According to binary-encounter-Bethe (BEB) theory on Hartree-Fock orbitals with an ωB97M-V threshold, gaseous BeF2 (name: beryllium difluoride) (remark: this method missed its lab check; its ionization threshold is unsure) has a total electron-impact ionization cross section at the peak of 3.48 Å².
At the binary-encounter-Bethe (BEB) theory on G0W0 levels//ωB97X-D3(BJ) level, gaseous InH3(OMe2) (name: (dimethyl ether)trihydridoindium) (remark: this method missed its lab check) shows a total electron-impact ionization cross section at the peak of 13.5 Å².
At the binary-encounter-Bethe (BEB) theory on G0W0 levels//ωB97X-D3(BJ) level, gaseous GaMe(NHtBu) (name: (tert-butylamido)(methyl)gallium) (remark: this method missed its lab check) shows a total electron-impact ionization cross section at the peak of 21.2 Å².
At the binary-encounter-Bethe (BEB) theory on Hartree-Fock orbitals with an ωB97M-V threshold level, gaseous Si(NH2)(NMe2)2 (name: amidobis(dimethylamido)silicon) (remark: this method missed its lab check) shows a total electron-impact ionization cross section at the peak of 21.3 Å².
According to binary-encounter-Bethe (BEB) theory on Hartree-Fock orbitals with an ωB97M-V threshold, gaseous AsOBr (name: bromooxoarsenic) (remark: this method missed its lab check) has a total electron-impact ionization cross section at the peak of 8.36 Å².
At the binary-encounter-Bethe (BEB) theory on G0W0 levels//ωB97X-D3(BJ) level, gaseous SiF(NMe2)2 (name: bis(dimethylamido)fluorosilicon) (remark: this method missed its lab check) shows a total electron-impact ionization cross section at the peak of 21.0 Å².
According to binary-encounter-Bethe (BEB) theory on Hartree-Fock orbitals with an ωB97M-V threshold, gaseous CrO2H(NMe2) (name: (dimethylamido)hydridodioxochromium) (remark: not checked against measurements; its ionization threshold is unsure) has a total electron-impact ionization cross section at the peak of 12.7 Å² and an incident electron energy at maximum ionization cross section of 90 eV.
According to binary-encounter-Bethe (BEB) theory on G0W0 levels//ωB97X-D3(BJ), gaseous Mo(C6H6)2 (name: bis(benzene)molybdenum) (remark: not checked against measurements) has a total electron-impact ionization cross section at the peak of 39.6 Å² and an incident electron energy at maximum ionization cross section of 66 eV.
At the binary-encounter-Bethe (BEB) theory on G0W0 levels//ωB97X-D3(BJ) level, gaseous SnCl4(OH2) (name: aquatetrachlorotin) (remark: this method missed its lab check) shows a total electron-impact ionization cross section at the peak of 19.2 Å².
According to binary-encounter-Bethe (BEB) theory on G0W0 levels//ωB97X-D3(BJ), gaseous Y(NH2)(OiPr)2 (name: amidodiisopropoxoyttrium) (remark: not checked against measurements) has a total electron-impact ionization cross section at the peak of 29.4 Å² and an incident electron energy at maximum ionization cross section of 76 eV.
According to binary-encounter-Bethe (BEB) theory on Hartree-Fock orbitals with an ωB97M-V threshold, gaseous SiF4(PMe3) (name: tetrafluoro(trimethylphosphine)silicon) (remark: this method missed its lab check) has a total electron-impact ionization cross section at the peak of 16.4 Å².
According to binary-encounter-Bethe (BEB) theory on G0W0 levels//ωB97X-D3(BJ), gaseous MoO2(OH)2 (name: dihydroxodioxomolybdenum) (remark: not checked against measurements) has a total electron-impact ionization cross section at the peak of 11.3 Å² and an incident electron energy at maximum ionization cross section of 94 eV.
At the binary-encounter-Bethe (BEB) theory on Hartree-Fock orbitals with an ωB97M-V threshold level, gaseous Si(OH)3(OMe) (name: trihydroxy(methoxy)silane) (remark: this method missed its lab check) shows a total electron-impact ionization cross section at the peak of 11.5 Å².
According to binary-encounter-Bethe (BEB) theory on G0W0 levels//ωB97X-D3(BJ), gaseous CoF(NH2) (name: amidofluorocobalt) (remark: not checked against measurements) has a total electron-impact ionization cross section at the peak of 7.67 Å² and an incident electron energy at maximum ionization cross section of 102 eV.
According to binary-encounter-Bethe (BEB) theory on G0W0 levels//ωB97X-D3(BJ), gaseous SnCl4(PMe3) (name: tetrachloro(trimethylphosphine)tin) (remark: this method missed its lab check) has a total electron-impact ionization cross section at the peak of 30.6 Å².
At the binary-encounter-Bethe (BEB) theory on G0W0 levels//ωB97X-D3(BJ) level, gaseous GeMe(OMe)2 (name: dimethoxo(methyl)germanium) (remark: this method missed its lab check) shows a total electron-impact ionization cross section at the peak of 16.4 Å².